Calculated properties

Compound & Symmetry & Case & Functional & Remark & Mean electron mass [electron masses] \\
\hline
SiGe3O8 & C2 & +2% uniaxial strain along [010] & PBE & - & 0.50 \\
rhombohedral AlInN2 & R3m & -0.8% [0001] uniaxial strain & revTPSS & - & 0.09 \\
rhombohedral AlInCdO4 & R3m & [11-20]–[0001] shear strain: +2.25% & PBE & - & 0.21 \\
monoclinic PtTiS4 & P2/m & - & PBE & doubtful: the gap is so narrow that the bands may be inverted & 0.41 \\
Cu2ZnTiSe4 & I-42m & - & PBEsol & - & 1.11 \\
trigonal Al2GaInN4 & P3m1 & - & PBEsol+D3 & - & 0.20 \\
hexagonal MoSeTe & P63mc & - & r2SCAN & - & 0.50 \\
MgZnGa4O8 & F-43m & - & PBEsol+D3(BJ) & - & 0.24 \\
Y2Sc2Al3N7 & R-3m & - & PBEsol & doubtful: the gap is so narrow that the bands may be inverted & 0.30 \\
trigonal AlScP2 & P3m1 & using the GaAlP2 cell parameters & MS2 & - & 0.72 \\
KAgCl2 & P-3m1 & - & rSCAN & - & 0.39 \\
rhombohedral CdSiO3 (cadmium metasilicate) & R32 & - & r2SCAN & - & 0.29 \\